Simulation summary

r²SCAN predicts that an O atom (bonded to 2 Ga and 2 Zn; 3.98 Å from the defect) at an O vacancy (charge 0; the missing O was bonded to 2 In, 1 Ga and 1 Zn; nearest metals In at 1.9 Å, Zn at 2.0 Å, Ga at 2.0 Å, In at 2.1 Å and Zn at 3.3 Å) in non-crystalline InGaZnO4 (remark: such values missed their lab check; a learned potential made the glass; the sign means little, as η is near 1) has a nuclear quadrupole coupling constant C_Q of ¹⁷O of -2.81 MHz and a ηQ of 0.99.